Computed values

[HISS] In4SnMgSe8 [No. 160]: near-Fermi-level density of states (DOS, window half-width ≈ 0.4 eV) = 0.131 states/eV per atom
[DFT (r2SCAN)] Mn4CrW [No. 216]: near-Fermi-level density of states (DOS, window half-width ≈ 0.4 eV) = 1.292 states/eV per atom
[DFT (r2SCAN)] Cu3Ru3Nb2 [P-3m1]: near-Fermi-level density of states (DOS, window half-width ≈ 0.4 eV) = 0.558 states/eV per atom
[DFT (PBEsol)] AuPtCa2 [No. 225], Y_Ca, 1 in every 16 substituted: near-Fermi-level density of states (DOS, window half-width ≈ 0.4 eV) = 0.466 states/eV per atom
[AM05] Mg2CuAl [P4mm]: near-Fermi-level density of states (DOS, window half-width ≈ 0.4 eV) = 0.350 states/eV per atom
[DFT (r2SCAN)] PtFe4 [No. 87], Co_Pt, 1 in every 5 substituted: near-Fermi-level density of states (DOS, window half-width ≈ 0.4 eV) = 0.493 states/eV per atom, spin polarisation of the electronic states near the Fermi level = -47.01 %, total magnetic moment per cell = 60.57 Bohr magnetons, largest on-site spin moment = 2.978 Bohr magnetons
[HISS] Ga3PtSr [No. 107], Zn_Pt, 1 in every 5 substituted: near-Fermi-level density of states (DOS, window half-width ≈ 0.4 eV) = 0.331 states/eV per atom
[DFT (PBEsol)] Ti3Te2Se2 [No. 6], Br_Se (site 2 of 4), 12.5% Br doping: near-Fermi-level density of states (DOS, window half-width ≈ 0.4 eV) = 0.623 states/eV per atom
[DFT (LDA)] ZrZn3 [P63/mmc], neutral Zr vacancy, 24-atom cell: near-Fermi-level density of states (DOS, window half-width ≈ 0.4 eV) = 0.440 states/eV per atom
[PBEsol+SOC] HfPd3 [Pm-3m], Ti substituting for Hf, 1 in 8 (remark: doubtful: the average over energy may be far from the value at the Fermi level itself, and can even change the other way): near-Fermi-level density of states (DOS, window half-width ≈ 0.4 eV) = 0.381 states/eV per atom
[optB88-vdW] Ir2Sc3Mg [No. 123]: near-Fermi-level density of states (DOS, window half-width ≈ 0.4 eV) = 0.579 states/eV per atom
[r²SCAN+D3(BJ)] Zr6RuIn [R-3], neutral Ru vacancy, 32-atom cell: near-Fermi-level density of states (DOS, window half-width ≈ 0.4 eV) = 0.952 states/eV per atom
[SOGGA] PtCo3La2As4 [No. 115], Co_La⁰, 30-atom simulation cell: near-Fermi-level density of states (DOS, window half-width ≈ 0.4 eV) = 0.689 states/eV per atom, spin polarisation of the electronic states near the Fermi level = -16.60 %, total magnetic moment per cell = 5.534 Bohr magnetons, largest on-site spin moment = 1.430 Bohr magnetons
[hybrid DFT (HSE06)] RhTi5 [No. 123], Mn_Ti (next to 1 Rh and 12 Ti), 1 in every 20 substituted: near-Fermi-level density of states (DOS, window half-width ≈ 0.4 eV) = 0.740 states/eV per atom
[DFT (r2SCAN)] Sn2AgTeSe3 [No. 166], Se_Ag⁰, 28-atom simulation cell: near-Fermi-level density of states (DOS, window half-width ≈ 0.4 eV) = 0.338 states/eV per atom
[v2-sregTM] Pd3Co11 [No. 156]: near-Fermi-level density of states (DOS, window half-width ≈ 0.4 eV) = 0.835 states/eV per atom, spin polarisation of the electronic states near the Fermi level = -62.16 %, largest on-site spin moment = 1.805 Bohr magnetons